DFT results

Si, vanadium in an interstitial position, charge +2, spin 3/2, about Td symmetry, nucleus: Si with 4 Si at 2.34 to 2.35 Å, 4.82 Å from the atom with the most spin, mean of 4 alike; PBEsol on HSE06 geometries; spin-up minus spin-down electron count in the atom's Voronoi cell: 0.021 electrons
4H-SiC, F–F complex (Fᵢ–Fᵢ), 4H polytype, charge -1, spin 1/2, about Cs symmetry, nucleus: Si with 4 C at 1.85 to 1.89 Å, 4.36 Å from the atom with the most spin, mean of 2 alike; DD-PBE0 on HSE06 geometries (remark: this charge is never the stable one); spin-up minus spin-down electron count in the atom's Voronoi cell: 0.012 electrons